Formula	Symmetry	System	Theory	Remark	Result
Sr6ZrO8	Fm-3m	electrons	HSE06 with spin–orbit coupling	-	S (900 K, doping 1e+18 cm⁻³) -673 uV/K; S (900 K, doping 1e+19 cm⁻³) -476 uV/K; S (900 K, doping 1e+20 cm⁻³) -290 uV/K; S (900 K, doping 1e+21 cm⁻³) -135 uV/K
monoclinic Sn2SeS3	Cm, no. 8	electron carriers	HSE06 with spin–orbit coupling	-	S (900 K, doping 1e+18 cm⁻³) -685 uV/K; S (900 K, doping 1e+19 cm⁻³) -487 uV/K; S (900 K, doping 1e+20 cm⁻³) -292 uV/K; S (900 K, doping 1e+21 cm⁻³) -118 uV/K
rhombohedral Ba2RhTeO6	R-3m, no. 166	electron carriers	HSE06 with spin–orbit coupling	-	S (900 K, doping 1e+18 cm⁻³) -771 uV/K; S (900 K, doping 1e+19 cm⁻³) -581 uV/K; S (900 K, doping 1e+20 cm⁻³) -383 uV/K; S (900 K, doping 1e+21 cm⁻³) -188 uV/K
tetragonal AgCuZnSiTe4	I-4, no. 82	electron carriers	r²SCAN with spin–orbit coupling	The undoped crystal's own electrons and holes change the coefficient by 10 μV/K or more up to 10¹⁸ per cm³ at 600 K and up to 10¹⁹ at 900 K, and the second set's often at heavier doping and lower temperature too. Those values hang on the gap, and on giving electrons and holes the same relaxation time. r2SCAN usually makes a gap too narrow. HSE06 gives these bands a gap of 0.79 eV	S (900 K, doping 1e+18 cm⁻³) -138 uV/K; S (900 K, doping 1e+19 cm⁻³) -253 uV/K; S (900 K, doping 1e+20 cm⁻³) -174 uV/K; S (900 K, doping 1e+21 cm⁻³) -78 uV/K
Ca2ZrO4	Pbam	holes	HSE06 with spin–orbit coupling	-	S (900 K, doping 1e+18 cm⁻³) 824 uV/K; S (900 K, doping 1e+19 cm⁻³) 626 uV/K; S (900 K, doping 1e+20 cm⁻³) 428 uV/K; S (900 K, doping 1e+21 cm⁻³) 233 uV/K
Cd2TeSe	R3m	electrons	HSE06 with spin–orbit coupling	-	S (900 K, doping 1e+18 cm⁻³) -355 uV/K; S (900 K, doping 1e+19 cm⁻³) -180 uV/K; S (900 K, doping 1e+20 cm⁻³) -64 uV/K
Na3ScF6	P21/c	holes	r²SCAN with spin–orbit coupling	The holes are so heavy that they may hop rather than move in bands, which the calculation assumes	S (900 K, doping 1e+18 cm⁻³) 1002 uV/K; S (900 K, doping 1e+19 cm⁻³) 804 uV/K; S (900 K, doping 1e+20 cm⁻³) 606 uV/K; S (900 K, doping 1e+21 cm⁻³) 408 uV/K
monoclinic Ca2Hf3O8	C2/m, no. 12	p-type transport	r²SCAN with spin–orbit coupling	-	S (900 K, doping 1e+18 cm⁻³) 834 uV/K; S (900 K, doping 1e+19 cm⁻³) 636 uV/K; S (900 K, doping 1e+20 cm⁻³) 438 uV/K; S (900 K, doping 1e+21 cm⁻³) 239 uV/K